{"compound": "amorphous SiO2 with 4.1 OH/nm²", "system": "reaction O-H* + CoCp2 → O-Co(C5H5)* + CpH (CoCp2 = bis(cyclopentadienyl)cobalt) at a full inhibitor layer of acetic acid (bound by AcOH + OH* → C2H3O2* + H2O; 3.4 per nm²), cell footprint 1.45 nm²", "method": "r2SCAN+rVV10", "remark": "an unconfirmed saddle; one patch of a glass that a learned potential made; the slab has a lower form", "reacting H-C distance at the transition state [Å]": 1.31, "reacting Co-O distance at the transition state [Å]": 3.84, "reacting O-H distance at the transition state [Å]": 1.37, "reacting Co-C distance at the transition state (shortest of 5) [Å]": 2.02, "reacting Co-C distance at the transition state (longest of 5) [Å]": 2.24}
{"compound": "amorphous InGaZnO4 of low density (4.75 g/cm³)", "system": "O atom (bonded to 2 In and 2 Zn; 3.71 Å from the defect) at interstitial H (charge -1; as H on metal; nearest metals Ga at 1.6 Å, Zn at 2.1 Å, Ga at 3.2 Å, Zn at 3.4 Å and In at 3.7 Å)", "method": "HSE06 on r2SCAN geometries", "remark": "such values missed their lab check; a learned potential made the glass; usually not the lowest form at this charge", "quadrupole coupling C_Q of ¹⁷O [MHz]": -1.30}